Computed values

Ga1 Mg1 Nb1 Os1 (110) (space group #216), 6.6 Å thick; r2SCAN meta-GGA; ⟨d<sub>NN</sub>⟩: 2.615 angstrom; slab thickness between the outermost nuclei: 5.933 angstrom; minimum nearest-neighbour distance: 2.557 angstrom
S10 Ti4 Zr1 (space group #164), neutral S-on-Ti antisite defect (site 2 of 2), 45-atom cell, μ<sub>i</sub> = μ<sub>i</sub>(pure element); rVV10; formation enthalpy: 5.07 eV
Li1 Mn1 Sb1 (space group #129); DFT (PBEsol); computed widest gap in the density of states around E<sub>F</sub>: 0.212 eV; computed E<sub>LUMO</sub> − E<sub>HOMO</sub>: 0.212 eV
Cu3 Ga6 La2 (space group #189); r2SCAN meta-GGA; formation energy: -0.46 eV/atom
RhGeTe (space group Pbca), (001) surface, 11.5 Å film; DFT (PBEsol); EA: 4.80 eV
Hf3Ta4C7 (space group Cm), B substituting for C (site 6 of 7), 1 in 21; HSE06 hybrid DFT (remark: doubtful: it includes the strain energy of another functional's geometry); substitutional energy: 0.53 eV
NaSrLaF6 (space group P3), O substituting for F (next to 8 F, 1 La, 1 Na and 2 Sr), 5.56% O; r2SCAN+D3(BJ)-ATM; total magnetization of the cell: 1 Bohr magnetons; highest spin magnetic moment among all atomic sites: 0.906 Bohr magnetons
Cu1 Rb2 S4 V1 (010) (space group #70), 9.9 Å thick; r2SCAN meta-GGA; computed smallest valence-to-conduction band gap at the same k-point: 0.743 eV